First-principles data

Within rev-vdW-DF2, Ti(N(CH3)2)2Cl2 adsorbed on Al-terminated γ-TiAl(110) precovered with 5.8 C2H5 per nm² (1.37 nm² of surface per periodic cell) (remark: the surface itself rearranges; may include a further rebuilding of the surface) is found to have a longest Ti-N bond length within the adsorbate of 1.88 Å, a longest C-N bond length within the adsorbate of 1.46 Å and a Ti-Cl bond length within the adsorbate of 2.25 Å.